First-principles data

Compound	Space group	System	Theory	Remark	Result
GaP	-	C(Ga) defect, charge state -1, off-center C, free-carrier scattering neglected, defect concentration 1×10²⁰ cm⁻³	PBEsol (partly with r²SCAN force constants) + T-matrix and Boltzmann transport	the same calculation in r2SCAN missed its lab check on dopants that give free carriers; the defect's scattering is probably a little low; from a small supercell, whose images affect the defect strongly	reduction of the lattice thermal conductivity at 300 K 63 %; added thermal resistivity at 300 K 18 m K/kW
Sn at the Σ5 (001) twist grain boundary in bcc Mo	-	solute coverage of one atom per 0.99 nm²	RPBE	only its sign in r2SCAN was checked against measurements	Rice-Wang change in the work of separation per solute atom (negative if embrittling) (solute at its most stable site on either fracture surface) -1.90 eV
free-standing (100)-cut slab of Pbca TiO2 (brookite) containing 6 layers of metal atoms	-	9.2 × 5.4 × 5.1 Å cell setting, surface peroxide formed by adding 1 O per face per 28 Å² cell	r²SCAN+rVV10	not checked against measurements	surface stress along the cell's 5.12 Å edge (positive if tensile) -5.60 N/m; surface stress perpendicular to the cell's 5.12 Å edge (positive if tensile) -0.52 N/m; magnitude of the shear surface stress along the cell's 5.12 Å edge 0.00 N/m
Mo-doped ZnO (P63mc, 2.78% of Zn sites substituted, 1.2×10²¹ cm⁻³)	-	neutral impurities periodically arranged on sites of 3m symmetry, undoped crystal's r2SCAN cell dimensions, no spin-orbit interaction	LAK on r²SCAN geometries	not checked against measurements	computed mean energy of the majority-spin impurity band in the gap (above the valence band edge) 0.82 eV; computed bottom of the majority-spin impurity band in the gap (above the valence band edge) 0.80 eV; computed top of the majority-spin impurity band in the gap (above the valence band edge) 0.85 eV; filling of the majority-spin impurity band in the gap 100 %; share on Mo of the majority-spin impurity band in the gap 68 %; share on Mo's neighbors of the majority-spin impurity band in the gap 20 %
N-for-O substitution in amorphous In-Ga oxide with 1 In to every 2 Ga	-	at EF = E_CBM, against ½N2 and ½O2	r2SCAN	a learned potential made the glass; not checked against measurements, and a related check on crystals missed	standard deviation over sites of the formation energy (charge +1) 0.42 eV; standard deviation over sites of the formation energy (charge -1) 0.40 eV
non-crystalline In-Zn oxide of metal composition In:Zn = 1:1	-	O atom (bonded to 2 In and 1 Zn; 2.86 Å from the defect) at an O vacancy (charge 0; the missing O was bonded to 2 In and 1 Zn; nearest metals In at 1.7 Å, Zn at 2.0 Å, In at 2.2 Å, In at 3.1 Å and Zn at 3.8 Å)	HSE06 on r²SCAN geometries	such values missed their lab check; a learned potential made the glass	quadrupole coupling C_Q of ¹⁷O 6.11 MHz
AlSb	-	Ti(i) defect, each chemical potential set to the energy per atom of the pure element	HSE06	a lower state may be missing; a hybrid suits this metal reservoir poorly; not checked against measurements	formation energy with Fermi level in mid gap 0.87 eV; most stable charge with Fermi level in mid gap 1 e; formation energy with Fermi level at valence band top (charge +2) -0.26 eV; formation energy with Fermi level at valence band top (charge +1) -0.01 eV; formation energy with Fermi level at valence band top (charge 0) 1.64 eV
hexagonal SiC	P63mc	Ni interstitial at the C-core 30° basal Shockley partial dislocation, 4H polytype, Burgers vector 1/3⟨1-100⟩, line along ⟨11-20⟩, glide plane (0001), core structure: glide set, with its core atoms paired along the line, one defect per 12.3 Å of line	HSE06 on r²SCAN geometries	not checked against measurements	most stable charge state (at the core, Fermi level at mid-gap) 0.00 e; most stable charge state (in the bulk, Fermi level at mid-gap) 0.00 e; transition level above the bulk valence band (+1/0, at the core) 0.50 eV; transition level above the bulk valence band (0/-1, at the core) 2.27 eV; transition level above the bulk valence band (-1/-2, at the core) 2.32 eV; transition level above the bulk valence band (+2/+1, in the bulk) 0.38 eV
amorphous Si3N4 surface with 4.3 NH2 nm⁻² and 4.3 NH nm⁻²	-	reaction N-H* + Hf(NO3)4 → N-Hf(NO3)3* + HNO3, at a gas pressure of 10 Pa, in a 1.16 nm² simulation cell	transition-state theory on ωB97M-V//r²SCAN+rVV10	r2SCAN+rVV10 missed its lab check on sticking probabilities; crowded by its periodic images; its edge-sharing tetrahedra may be unusually reactive; one patch of a glass that a learned potential made; the slab has a lower form	Arrhenius activation energy of the reaction from the adsorbed state (250 °C) 1.12 eV; log10 of the rate constant of the reaction from the adsorbed state in s⁻¹ (250 °C) 1.4; log10 of the reverse rate constant in s⁻¹ (250 °C) 11.2; log10 of the reaction probability per collision (250 °C) -0.6
OH-terminated amorphous SiO2 (4.1 OH nm⁻²)	-	MoCl5 adsorbed on a full inhibitor layer of butyltrihydroxysilane (bound by Si(nBu)(OH)3 + H* → SiC4H11O2* + H2O; 2.8 per nm²), at a gas pressure of 10 Pa, in a 1.45 nm² simulation cell	transition-state theory on r²SCAN+rVV10	not checked against measurements; one patch of a glass that a learned potential made; the slab has a lower form; with estimated vibrations	log10 of the equilibrium fractional coverage by the intact molecule, ignoring reactions (400 °C) -5.3
RhCl(PF3)2* + AlI3* → Rh(PF3)2* + AlClI3* on RhAl(110) (Al/Rh termination)	-	-	optB88-vdW//rev-vdW-DF2	the same calculation in rev-vdW-DF2 missed its lab check; only an estimate, as no saddle converged; further bonds break past the saddle	activation barrier from the separately adsorbed reactants 0.30 eV
adsorbed TiNCl3 on N/Ti-terminated TiN(100)	-	-	optB88-vdW//rev-vdW-DF2	the same calculation in rev-vdW-DF2 missed its lab check	formation energy (against Ti(s), HCl(g), NH3(g) and H2(g)) -7.10 eV
hexagonal TaN	P-6m2	randomly distributed Cl_N substitutional defects, concentration 12% on the nitrogen sublattice, 5.9 per 100 sites overall	r²SCAN on PBEsol geometries	-	rough share of the projected density of states at the Fermi level (on Ta) 93 %; rough share of the projected density of states at the Fermi level (on N) 6 %; rough share of the projected density of states at the Fermi level (on Cl) 1 %
loss of neutral As from gas-phase As(SH)⁺ to give SH⁺	-	-	ωB97M-V//ωB97X-D3(BJ)	not checked against measurements	dissociation energy at 0 K 4.77 eV
TaSi2	P6422	(10-10) surface, outer planes as cut: Ta/Si2/Si/Ta2 at depths of 0.0/0.7/1.3/2.1 Å	rev-vdW-DF2	not checked against measurements	surface energy (at mid-range chemical potentials) 2.76 J/m²; surface energy (Si-poor limit) 2.69 J/m²; surface energy (Si-rich limit) 2.83 J/m²
H-terminated Si(001)-(2×1) except at the reaction site	-	reaction SiH3CH3(g) → SiH3* + CH3* (dissociative adsorption) at neighbouring atoms of two dimers in one row (bare Ge and bare Ge), 2.36 nm² surface cell	r²SCAN+rVV10	-	zero-point correction to the activation barrier (from the adsorbed state) -0.02 eV; zero-point correction to the transition-state energy (relative to the separated reactants) 0.00 eV; zero-point correction to the adsorption energy before reaction 0.02 eV; zero-point correction to the reaction energy (from the separated reactants to the product) 0.03 eV
dissociation of C7F8⁺ into C6F5 and CF3⁺ in the gas phase	-	parent molecule: octafluorotoluene	ωB97M-V//ωB97X-D3(BJ)	not checked against measurements	dissociation energy at 0 K 3.90 eV
hydrogen interstitial close to the amorphous HfO2/amorphous InGa3Zn2O8 interface	-	z = 3.3 Å into a-InGa3Zn2O8 (z = 0 at interface 2), nearest bonded atoms 1 O at q = +1 and 1 O at q = -1	TASK	one site in one model; one charge is only metastable; includes a wider rearrangement of the stack; the H stays a proton, with its electrons on the stack's own atoms; not converged with the cell's size; a charge may be bound only by the small cell; its depth differs with its charge; the same calculation in HSE06 missed its lab check	transition level above valence band of amorphous InGa3Zn2O8 (+1/0) 3.99 eV
gallium-doped Hf0.5Zr0.5O2, monoclinic P21/c polymorph, 6.25% cation-site substitution, 1.56% of O sites vacant as compensation	-	zero pressure, one Hf15Zr15Ga2O63 SQS	r²SCAN+rVV10	not checked against measurements	shortest edge of the pseudocubic cell 5.114 Å; middle edge of the pseudocubic cell 5.169 Å; longest edge of the pseudocubic cell 5.290 Å
Si(100)-(2×1):F with F–Si–Si–F dimers	-	reacted CO (inserted into a surface Si-Si bond), surface coverage 0.85 nm⁻²	r²SCAN on r²SCAN+rVV10 geometries	other products may be lower	shift of the vacuum level by the adsorbate (relative to the adsorbate-free surface) 0.21 eV
bixbyite In2O3	-	Pb(In) defect, ground-state configuration in each charge state	DD-r²SCAN	not checked against measurements	relaxation volume (charge +1, Fermi level at the valence band top) 2.6 Å³; relaxation volume (charge +1, Fermi level at the conduction band bottom) 8.3 Å³; slope of the formation energy with tensile biaxial strain in the (001) plane (charge +1, Fermi level at the valence band top, minimum over orientations) -31 meV/%; slope of the formation energy with tensile biaxial strain in the (001) plane (charge +1, Fermi level at the valence band top, maximum over orientations) -29 meV/%; slope of the formation energy with tensile strain under uniaxial stress along [110] (charge +1, Fermi level at the valence band top, minimum over orientations) -15 meV/%; slope of the formation energy with tensile strain under uniaxial stress along [110] (charge +1, Fermi level at the valence band top, maximum over orientations) -6 meV/%
a layer of atomic O on the Al-terminated Al3Ta(110) surface	-	4.3 O atoms/nm²	RPBE on rescaled rev-vdW-DF2 geometries	the same calculation in rev-vdW-DF2 missed its lab check on pure metals	mean adsorption energy per O atom (O taken from gaseous H2O minus H2, negative if exothermic) -1.32 eV
monoclinic HfO2	P21/c	Cr on Hf's site, charge -2, spin 2, about C1 symmetry, nucleus: Hf with 7 O at 2.04 to 2.28 Å, 3.48 Å from the atom with the most spin, mean of 2 alike	PBEsol on HSE06 geometries	-	net spin on the atom (in its Voronoi cell) 0.008 electrons
5-layer stack of MoS2 in AbA BcB CaC BcB AbA stacking	-	bottom-up stacking notation, uppercase anions	optB86b-vdW	not checked against measurements	spacing between the facing atomic planes of layers 1 and 2 (from the bottom) 3.034 Å; spacing between the facing atomic planes of layers 2 and 3 (from the bottom) 3.033 Å; spacing between the facing atomic planes of layers 3 and 4 (from the bottom) 3.033 Å; spacing between the facing atomic planes of layers 4 and 5 (from the bottom) 3.034 Å